According to PBEsol, ordered CsPbCl₁.₅Br₁.₅ in Cm, #8 (+1.6% (100) biaxial strain) has an electron band mass of 0.26 m_0.
At the PBEsol level, perovskite RbMnF3 in Pm-3m shows an electron band mass of 0.47 m_0.
At the PBE level, BaSrTi2O6 in Pm shows an electron band mass of 0.64 m_0.
According to SCAN, Cd₃BeS₂Se₂ in P3m1, #156 has an electron band mass of 0.16 m_0.